Calculated properties

crystal	case	method	remark	electric quadrupole coupling constant C_Q of the O-17 nucleus [MHz]	EFG asymmetry parameter η
amorphous InGaZnO4 (cooled at 270 K/ps)	O atom (bonded to 1 Ga and 3 Zn; 3.07 Å from the defect) at an O vacancy (charge 0; the missing O was bonded to 2 In and 2 Zn; nearest metals Zn at 1.7 Å, In at 1.9 Å, In at 2.1 Å, Zn at 2.6 Å and Zn at 3.2 Å)	r2SCAN	such values missed their lab check; a learned potential made the glass	-1.65	0.49